First-principles data

When BaTiO3 [Amm2] (+1% biaxial strain in the (001) plane) is calculated with PBEsol, the calculated minimum vertical band gap is 2.892 eV. When unstrained BaTiO3 (P4mm) is measured, the smallest direct gap is 3.05 eV (298 K, optical absorption).
We ran SCAN on Al2AsSb [R3m] and found that its calculated minimum vertical band gap is 0.679 eV.
We ran PBE+U on tetragonal TiPbO3 [#99] and found that its calculated minimum vertical band gap is 2.812 eV.
When PtSr2SeO6 [#87] (on the lattice of Sr2PtTeO6) is calculated with PBEsol (remark: doubtful: the gap is so narrow that the bands may be crossed or inverted), the calculated minimum vertical band gap is 0.064 eV.
We ran PBEsol on Hf3ZrO8 [I-42m] (+1.5% biaxial strain in the (100) plane) and found that its calculated minimum vertical band gap is 4.453 eV.
When GaAl2As3 [P3m1] (on the lattice of GaAl2P3) is calculated with LDA, the calculated minimum vertical band gap is 1.599 eV.
When Sr2RbCsI6 [#123] (at 4 GPa) is calculated with HSE06, the calculated minimum vertical band gap is 4.891 eV.
We ran r²SCAN on TlAg3Se2 [C2/m] (-2.4% biaxial strain in the (001) plane) and found that its calculated minimum vertical band gap is 0.747 eV.